LaGaSe2 (Pmn21) by DFT-HSE06 => cell length a 4.326 Å, lattice constant b 7.809 Å, length of lattice vector c 5.894 Å, mass per unit volume 6.115 g/cm^3, ⟨dNN⟩ 2.731 Å
NaMgBN2 (I-4m2, #119) by DFT-r2SCAN => cell length a 4.081 Å, length of lattice vector c 8.852 Å, mass per unit volume 1.940 g/cm^3, ⟨dNN⟩ 1.692 Å, mean bond length at the Na site for 4-fold coordination 2.220 Å
ScZrTi2Sb2 (I4mm, #107) by DFT-r2SCAN => cell length a 4.000 Å, length of lattice vector c 15.54 Å, mass per unit volume 6.351 g/cm^3, ⟨dNN⟩ 2.868 Å
HfHgS2 (R-3m, #166) by DFT-r2SCAN => cell length a 3.615 Å, length of lattice vector c 29.59 Å, mass per unit volume 6.593 g/cm^3, ⟨dNN⟩ 2.775 Å